First-principles data

Q: What does DFT (r2SCAN) give for a Ga atom (neighbours O at 1.85, 1.88, 1.90 and 1.92 Å; H at 1.91 Å; nearest metal Ga at 3.02 Å; 1.91 Å from the defect) at an O vacancy with one H 4.1 Å away (charge 0; as H on metal; the missing O was bonded to 1 In and 2 Ga; the metals nearest to the vacant site are In at 1.7 Å, Ga at 2.3 Å, Zn at 2.3 Å, Zn at 3.8 Å and Ga at 3.8 Å) in low-density a-InGaZnO4 model with ρ = 4.75 g·cm⁻³ (remark: not checked against measurements; a learned potential made the glass; this method's Ga and In couplings were 30 to 70% too small in two measured radicals; the isotropic part lacks core polarization; this form is never the stable one in HSE06)?
A: The isotropic ⁶⁹Ga hyperfine coupling is 65.1 MHz, the principal ⁶⁹Ga hyperfine value (smallest in size) is 61.4 MHz, the principal ⁶⁹Ga hyperfine value (middle in size) is 61.7 MHz and the principal ⁶⁹Ga hyperfine value (largest in size) is 72.1 MHz.

Q: What does HSE06 on r2SCAN geometries give for a Ga atom (neighbours O at 1.82, 1.90, 1.95 and 1.99 Å; nearest metal Ga at 2.90 Å; 2.13 Å from the defect) at an O vacancy holding one H (charge 0; as H on metal; the missing O was bonded to 3 Ga; nearest metals Ga at 1.8 Å, Ga at 2.1 Å, Ga at 2.1 Å, In at 3.2 Å and Ga at 3.4 Å) in amorphous In-Ga oxide (In:Ga = 1:5) (remark: not checked against measurements; a learned potential made the glass; it may ionize in a larger cell; this method's Ga and In couplings were 30 to 70% too small in two measured radicals; the isotropic part lacks core polarization; this form is never the stable one in HSE06)?
A: The isotropic ⁶⁹Ga hyperfine coupling is 482 MHz, the principal ⁶⁹Ga hyperfine value (smallest in size) is 461 MHz, the principal ⁶⁹Ga hyperfine value (middle in size) is 465 MHz and the principal ⁶⁹Ga hyperfine value (largest in size) is 521 MHz.